First-principles data

Calculations on CsGaSb₄Si₂Se₁₂ in No. 112 (metal: Al, role: anode) with r2SCAN+rVV10 yield an average potential for aluminum uptake down to 0.05 V of 0.40 V, an Al storage capacity down to 0.05 V of 538 mAh/g and a volume change on Al uptake down to 0.05 V of 40 %.
With r²SCAN, we obtain for Au3Ti10N9 in P-3m1 (metal: Al, role: anode) an average potential for aluminum uptake down to 0.05 V of 0.11 V, an Al storage capacity down to 0.05 V of 3026 mAh/g and a volume change on Al uptake down to 0.05 V of 304 %.